Simulation summary

hexagonal C40 TiSi2
functional: r2SCAN meta-GGA
interband ε2 (3 eV): 16
interband ε2 (5 eV): 22

MgIr4B4 (P42/n)
functional: r2SCAN meta-GGA
interband ε2 (0.5 eV): 11
interband ε2 (0.75 eV): 7.7
interband ε2 (1 eV): 11
interband ε2 (1.25 eV): 19
interband ε2 (1.5 eV): 18
interband ε2 (2 eV): 14

Sc2Ru5B2Sb (P4/mbm)
functional: r2SCAN meta-GGA
interband ε2 (0.5 eV): 86
interband ε2 (0.75 eV): 33
interband ε2 (1 eV): 22
interband ε2 (1.25 eV): 17
interband ε2 (1.5 eV): 14
interband ε2 (2 eV): 13

LiMgPdSn-type CrFeCoAl
functional: r2SCAN meta-GGA
interband ε2 (0.5 eV): 12
interband ε2 (0.75 eV): 48
interband ε2 (1 eV): 38
interband ε2 (1.25 eV): 34
interband ε2 (1.5 eV): 31
interband ε2 (2 eV): 36

TiRhPtGa (I-4m2)
functional: r2SCAN meta-GGA
interband ε2 (3 eV): 24
interband ε2 (5 eV): 8.6

Ca4SiP (P4/mmm)
functional: r2SCAN meta-GGA
interband ε2 (3 eV): 7.4
interband ε2 (5 eV): 7.9

Sc2ZnAs (Amm2)
functional: r2SCAN meta-GGA
interband ε2 (0.5 eV): 58
interband ε2 (0.75 eV): 28
interband ε2 (1 eV): 15
interband ε2 (1.25 eV): 11
interband ε2 (1.5 eV): 11
interband ε2 (2 eV): 8.7

CoNiPd2 (P4/mmm)
functional: r2SCAN meta-GGA
interband ε2 (0.5 eV): 53
interband ε2 (0.75 eV): 42
interband ε2 (1 eV): 39
interband ε2 (1.25 eV): 35
interband ε2 (1.5 eV): 33
interband ε2 (2 eV): 22

Cu7Ag (Fm-3m)
functional: r2SCAN meta-GGA
interband ε2 (3 eV): 6.4
interband ε2 (5 eV): 6.4

Y2TaPt3Si4 (P-4m2)
functional: r2SCAN meta-GGA
interband ε2 (0.5 eV): 23
interband ε2 (0.75 eV): 28
interband ε2 (1 eV): 33
interband ε2 (1.25 eV): 27
interband ε2 (1.5 eV): 26
interband ε2 (2 eV): 21

Y2RuPt3Ge4 (P-4m2)
functional: r2SCAN meta-GGA
interband ε2 (0.5 eV): 36
interband ε2 (0.75 eV): 37
interband ε2 (1 eV): 28
interband ε2 (1.25 eV): 28
interband ε2 (1.5 eV): 23
interband ε2 (2 eV): 18

ordered Sr0.5Ca0.5Ag2In (R-3m)
functional: r2SCAN meta-GGA
interband ε2 (3 eV): 6.0
interband ε2 (5 eV): 4.3

Sc4Rh2PtSn (R-3m)
functional: r2SCAN meta-GGA
interband ε2 (3 eV): 10
interband ε2 (5 eV): 12

MnFeNiAl (F-43m)
functional: r2SCAN meta-GGA
interband ε2 (3 eV): 17
interband ε2 (5 eV): 6.2

YCu2As2O4Te2 (C2/m)
functional: r2SCAN meta-GGA
interband ε2 (3 eV): 4.5
interband ε2 (5 eV): 6.7

Rh2Pt2Zn (C2/m)
functional: r2SCAN meta-GGA
interband ε2 (0.5 eV): 103
interband ε2 (0.75 eV): 87
interband ε2 (1 eV): 74
interband ε2 (1.25 eV): 71
interband ε2 (1.5 eV): 65
interband ε2 (2 eV): 37